Simulation summary

- zinc(II) oxide, P atom occupying an O lattice site, charge q = 0, spin moment 1 μB, n_def = 1×10²⁰ cm⁻³, orientationally averaged: r²SCAN + T-matrix and Boltzmann transport (remark: this method missed its lab check; leaves out scattering by the defect's spin or reorientation; the change in the bonds probably reaches beyond the atoms calculated) LTC at 300 K with a 20 nm boundary MFP 8.91 W/(m·K), LTC at 300 K with a 100 nm boundary MFP 15.1 W/(m·K), LTC at 300 K with a 1000 nm boundary MFP 21.6 W/(m·K)
- alpha-Ga2O3 (R-3c), Ti on Ga's site, charge +1, no free-carrier scattering, 1e20 defects/cm³, averaged over directions: r²SCAN + T-matrix and Boltzmann transport (remark: this method missed its lab check on dopants that give free carriers; the defect's scattering is probably a little low) κL (300 K, defect IFC perturbation only) 15.9 W/(m·K)
- zinc-blende silicon carbide, La atom occupying a Si lattice site, 1×10²⁰ cm⁻³ of defects in the -1 charge state, neglecting phonon-carrier scattering: r²SCAN + T-matrix and Boltzmann transport (remark: this method missed its lab check on dopants that give free carriers; the defect's scattering is probably a little low; may not be converged in the phonon mesh) LTC at 300 K with a 20 nm boundary MFP 29.8 W/(m·K), LTC at 300 K with a 100 nm boundary MFP 64.3 W/(m·K), LTC at 300 K with a 1000 nm boundary MFP 97.0 W/(m·K)
- zinc-blende boron phosphide (F-43m), Al atom occupying a B lattice site, with 1 × 10²⁰ cm⁻³ of charge-neutral defects: HSE06 (partly with r²SCAN force constants) + T-matrix and Boltzmann transport (remark: the same calculation in r2SCAN missed its lab check) LTC at 300 K with a 20 nm boundary MFP 27.7 W/(m·K), LTC at 300 K with a 100 nm boundary MFP 63.6 W/(m·K), LTC at 300 K with a 1000 nm boundary MFP 126 W/(m·K)
- sapphire (aluminum oxide), Na atom occupying an Al lattice site, q = -2, defect density 1×10²⁰ cm⁻³, without phonon-carrier scattering, orientational average: PBEsol (partly with r²SCAN force constants) + T-matrix and Boltzmann transport (remark: the same calculation in r2SCAN missed its lab check on dopants that give free carriers) phonon thermal conductivity at 300 K with the defect's mass mismatch but unchanged force constants 36.4 W/(m·K)
- rutile stannic oxide, Na atom occupying a Sn lattice site, charge state -3, free-carrier scattering neglected, directionally averaged: r²SCAN + T-matrix and Boltzmann transport (remark: this method missed its lab check on dopants that give free carriers; the defect's scattering is probably a little low; the change in the bonds probably reaches beyond the atoms calculated) 300 K lattice thermal conductivity at a defect density of 1E17 cm-3 47.1 W/(m·K), phonon thermal conductivity at 300 K and a defect density of 1 × 10¹⁸ cm⁻³ 46.9 W/(m·K), phonon thermal conductivity at 300 K and a defect density of 1 × 10¹⁹ cm⁻³ 44.7 W/(m·K), κL at 300 K with 1 × 10²⁰ defects/cm³ 33.0 W/(m·K), phonon heat conductivity for 1 × 10²¹ defects per cubic centimeter at 300 K 14.9 W/(m·K)
- beta-silicon nitride, Mg atom occupying a Si lattice site, neutral defect with 2 unpaired electrons, concentration 1 × 10²⁰ cm⁻³, directionally averaged: r²SCAN + T-matrix and Boltzmann transport (remark: this method missed its lab check; leaves out scattering by the defect's spin or reorientation; this method makes the pure crystal's conductivity far too high; the force constants are rough; sensitive to a small gap between the defect's levels) LTC at 300 K with a 20 nm boundary MFP 15.8 W/(m·K), LTC at 300 K with a 100 nm boundary MFP 28.5 W/(m·K), LTC at 300 K with a 1000 nm boundary MFP 47.9 W/(m·K)
- gallium(III) arsenide, Au atom occupying a Ga lattice site, 1×10²⁰ cm⁻³ of defects in the -2 charge state, neglecting phonon-carrier scattering: r²SCAN + T-matrix and Boltzmann transport (remark: this method missed its lab check on dopants that give free carriers) phonon thermal conductivity at 300 K with the defect's mass mismatch but unchanged force constants 25.7 W/(m·K)
- boron nitride (F-43m), C atom occupying a B lattice site, defect charge -1, C in a relaxed off-site position, scattering by free carriers excluded, 1e20 defects per cm³: r²SCAN + T-matrix and Boltzmann transport (remark: this method missed its lab check on dopants that give free carriers; the defect's scattering is probably a little low) κL (300 K, defect IFC perturbation only) 464 W/(m·K)
- gallium(III) nitride, interstitial B atom, charge state +3, free-carrier scattering neglected, directionally averaged: HSE06 (partly with r²SCAN force constants) + T-matrix and Boltzmann transport (remark: the same calculation in r2SCAN missed its lab check on dopants that give free carriers; the defect's scattering is probably a little low; from a small supercell, whose images affect the defect strongly) 300 K lattice thermal conductivity at a defect density of 1E17 cm-3 237 W/(m·K), phonon thermal conductivity at 300 K and a defect density of 1 × 10¹⁸ cm⁻³ 222 W/(m·K), phonon thermal conductivity at 300 K and a defect density of 1 × 10¹⁹ cm⁻³ 161 W/(m·K), κL at 300 K with 1 × 10²⁰ defects/cm³ 69.0 W/(m·K)
- diamond (carbon), interstitial Ni atom, with 1 × 10²⁰ cm⁻³ of charge-neutral defects: r²SCAN + T-matrix and Boltzmann transport (remark: this method missed its lab check) LTC at 300 K with the defect modelled as massless and altering only the interatomic force constants 445 W/(m·K)
- aluminum nitride, O atom occupying a N lattice site, q = -1, O relaxed off-site, no electron–phonon scattering, defect density 1e20 cm⁻³, isotropic average: HSE06 (partly with r²SCAN force constants) + T-matrix and Boltzmann transport (remark: the same calculation in r2SCAN missed its lab check on dopants that give free carriers) phonon thermal conductivity at 300 K with the defect's mass mismatch but unchanged force constants 339 W/(m·K)
- silicon, interstitial Pt atom, with 1 × 10²⁰ cm⁻³ of charge-neutral defects: PBEsol (partly with r²SCAN force constants) + T-matrix and Boltzmann transport (remark: the same calculation in r2SCAN missed its lab check; from a small supercell, whose images affect the defect strongly; rough, as an atom is too loosely held to be harmonic; rough, as it relaxed to another structure than r2SCAN's; that move may be an artifact of one k-point; rough, as its distortion may be an artifact of one k-point) LTC at 300 K with the defect modelled as massless and altering only the interatomic force constants 84.4 W/(m·K)
- monoclinic HfO2 (P21/c), Mg on Hf's site, charge -2, no free-carrier scattering, 1e20 defects/cm³, averaged over directions: PBEsol (partly with r²SCAN force constants) + T-matrix and Boltzmann transport (remark: the same calculation in r2SCAN missed its lab check on dopants that give free carriers; the defect's scattering is probably a little low; the host's anharmonic force constants fit less well than usual) LTC at 300 K with a 20 nm boundary MFP 4.70 W/(m·K), LTC at 300 K with a 100 nm boundary MFP 7.05 W/(m·K), LTC at 300 K with a 1000 nm boundary MFP 9.70 W/(m·K)
- zinc-blende InP (F-43m), C on P's site, charge -1, no free-carrier scattering, 1e20 defects/cm³: PBEsol (partly with r²SCAN force constants) + T-matrix and Boltzmann transport (remark: the same calculation in r2SCAN missed its lab check on dopants that give free carriers; the defect's scattering is probably a little low) LTC at 300 K with a 20 nm boundary MFP 3.78 W/(m·K), LTC at 300 K with a 100 nm boundary MFP 8.79 W/(m·K), LTC at 300 K with a 1000 nm boundary MFP 19.8 W/(m·K)
- aluminum arsenide, Si atom occupying an As lattice site, 1×10²⁰ cm⁻³ of defects in the -1 charge state, neglecting phonon-carrier scattering: HSE06 (partly with r²SCAN force constants) + T-matrix and Boltzmann transport (remark: the same calculation in r2SCAN missed its lab check on dopants that give free carriers) phonon thermal conductivity at 300 K with the defect's mass mismatch but unchanged force constants 64.9 W/(m·K)